At the PET-MAD-S 1.6 (machine-learned potential) level, Sc6PtSe5 (scandium platinum selenide) in C2/m, No. 12 shows a Hill shear modulus of 38.03 GPa, an E_VRH of 94.05 GPa, a VRH Poisson's ratio of 0.237, a polycrystalline P-wave velocity of 4.419 km/s, an aggregate shear-wave velocity VS of 2.596 km/s and an elastic-constant Debye temperature TD of 310.1 K. At the MACE-MPA-0 (machine-learned potential) level, V(Ga)^0 (site 3 of 3) in intermetallic Y2PdCu3Ga4 in P-4m2, No. 115 (30-atom cell, chemical potentials of the pure elements) shows an E_form of 1.77 eV. At the r2SCAN+D3(BJ) level, a neutral Li vacancy in Li2ZnGeO4 in Pmn21 (32-atom cell, from the pure elements) shows an E_form of 5.96 eV. According to DFT-PBEsol, W4Al3InO16 (tungsten aluminum indium oxide) in P-1, No. 2 has a ΔEf of -2.29 eV/atom. According to DFT (r2SCAN), Pt3ZnPbSb (platinum zinc lead antimonide) in Amm2, No. 38 has an aggregate shear-wave velocity VS of 1.718 km/s and an elastic-constant Debye temperature TD of 212.8 K. According to DFT (r2SCAN), N(O) (next to 2 Nb) in NaBa3Nb2O9 (sodium barium niobium oxide) in P-3m1, No. 164 (1 out of 18) has an electronic density of states near the Fermi level (within about 0.4 eV) of 0.439 states/eV per atom. At the vdW-DF-cx level, the (100) face of intermetallic CaHf2Ir2 in I4/mmm, No. 139 (6.6 Å thick film) (remark: doubtful: it includes the strain energy of another functional's geometry) shows a surface energy per unit area of 2.03 J m⁻². At the DFT (r2SCAN) level, a film with its surfaces parallel to the (111) planes of intermetallic PdIn2 (about 7 Å thick, with cadmium in place of the outermost indium) (remark: doubtful) shows an electronic density of states near the Fermi level (within about 0.2 eV) of 0.455 states/eV per atom. At the hybrid DFT (HSE06) level, the (10-10) surface of Y3Ir2NiAl3 in P-62m (6.0 Å film) shows a theoretical bandgap energy of 0.00 eV. According to DFT-PBEsol, the (010) face of Ti2VN3 (titanium vanadium nitride) in P21/m, No. 11 (7.4 Å thick film) has an electronic density of states near the Fermi level (within about 0.2 eV) of 0.602 states/eV per atom. At the r2SCAN+D4 level, an atomically thin sheet of Te2Se in R3m, No. 160 (2-layer slab) (remark: doubtful) shows an EA of 5.37 eV. At the BEEF-vdW level, intermetallic PtAuMgAg in P2/m, No. 10 (remark: doubtful: it includes the strain energy of another functional's geometry) shows a ΔE_mix vs. R-3m PtAuAg2 and R-3m PtAuMg2 of -45.10 meV/atom. At the WC level, ordered Ag2Te0.5S2.5 in I4/m, No. 87 shows a R(589 nm) of 51.43 %, a refractive index n (λ = 589 nm) of 3.000, an optical constant k at λ = 589 nm of 2.951, a refractive index n (λ = 193 nm) of 1.314 and an optical constant k at λ = 193 nm of 1.698. At the SevenNet-l3i5 (machine-learned potential) level, IrAgAuZn6 in Cm shows an aggregate shear-wave velocity VS of 1.230 km/s and an elastic-constant Debye temperature TD of 168.2 K. At the DFT (LDA) level, Pt(Ti) in B11 TiAu (1 out of 16) shows an electronic density of states near the Fermi level (within about 0.4 eV) of 0.710 states/eV per atom. At the hybrid DFT (HSE06) level, the (010) surface of MnBiS2Cl in Pnma (5.7 Å film) (remark: not the ground state) shows a VBM depth below vacuum of 5.64 eV. According to r2SCAN+D3(BJ), BaBiSbB2O7 in R3, No. 146 has an effective mass of electrons of 0.62 m_0. According to hybrid DFT (HSE06), the (001) surface of cubic Zr2C in Fd-3m (4.7 Å film) has a VBM depth below vacuum of 3.48 eV. At the DFT-PBEsol level, B(C) (3-fold site) in Y2Cr2C3 (yttrium chromium carbide) in C2/m, No. 12 (1 out of 12) shows an energy of substitution of 0.39 eV. At the SevenNet-0 (machine-learned potential) level, the (11-20) face of Zr3Ta2AlC2 (zirconium tantalum aluminum carbide) in P3m1, No. 156 (7.9 Å thick film) shows a surface energy per unit area of 2.04 J m⁻². According to hybrid DFT (HSE06), CaTiGe2O7 in C2, No. 5 has a theoretical largest Eg near the Fermi energy of 4.949 eV and a theoretical energy of the lowest unoccupied state relative to the highest occupied state of 4.949 eV. According to DFT (LDA), GeSi5 in R3 has a theoretical largest Eg near the Fermi energy of 0.312 eV and a theoretical energy of the lowest unoccupied state relative to the highest occupied state of 0.312 eV. At the DFT (r2SCAN) level, Zn2Cu2Sn3SiP8 in C2, No. 5 shows an electronic density of states near the Fermi level (within about 0.4 eV) of 0.366 states/eV per atom and a ΔE_mix vs. C2 Zn4Sn3SiP8 and C2 Cu4Sn3SiP8 of 16.68 meV/atom. According to hybrid DFT (HSE06), Gd(Mo) in vanadyl molybdate (VMoO5) in P4/n, No. 85 (1 out of 4) has a spin polarisation near the Fermi level of 86.08 %, a net spin magnetic moment per cell of 8 μB and a largest atomic spin magnetic moment of 6.905 μB.